Simulation summary

crystal & system & functional & remark & energy as two hydroxyls less that as the whole molecule [eV] \\
\hline
single water molecule incorporated molecularly or as two hydroxyl groups in amorphous InGaZnO$_4$ with a low density of 4.75 g cm⁻³ & at a site beside a void where it rests at charge 0 as two hydroxyls, with O bonded to In at 2.08 Å, In at 2.10 Å, and O bonded to In at 2.03 Å & r2SCAN meta-GGA & a learned potential made the glass; not checked against measurements, and a related check on crystals missed; one site in one model & -0.39 \\